DFT results

ScGaTa2O8 (Cm) by r²SCAN => electron band mass 1.10 m0
URh2Pb2 (I4/mmm) by GGA-PBEsol => calculated energy band gap 0.0 eV
RuCuZn2 (Pm-3m) by r²SCAN => mean atomic volume 13 Å^3/atom
TiCoSi (Pnma), at 2 gigapascals by GGA-PBEsol => mean atomic volume 13 Å^3/atom
NbPtCo2 (Amm2) by LDA => calculated energy band gap 0.0 eV
CrN (I4/mmm), -1% biaxial strain in the (110) plane by GGA-PBEsol => net magnetization 0.0 Bohr magnetons per atom
Sr2HfSe4 (P2_1/m) by HSE06 => ρ_calc 5.123 g/cm3, mean NN distance 2.662 Å, length of lattice vector a 7.273 Å, lattice parameter b 7.275 Å, cell parameter along the c axis 8.615 Å, ∠(a, c) of the conventional cell 107.8 degrees
Sc2Bi2TeSe (P4mm), +1% biaxial strain in the (100) plane by HSE06 => strain-induced change in total energy 1.487 meV/atom, average in-plane stress (tensile positive) 0.995 GPa
KMg4As3 (R-3m), keeping the KMg4Sb3 lattice by MS2 => calculated lowest direct band-gap energy E_dir 0.643 eV
Zr6FeAl2 (P-62m) by vdW-DF2 => electronic density of states near the Fermi level (within about 0.2 eV) 1.112 states/eV per atom
TaNbFe (Fmmm) by HSE06 => mean atomic volume 15 Å^3/atom
Y3Ga2Al2N7 (R3m) by HSE06 => formation energy -1.0 eV/atom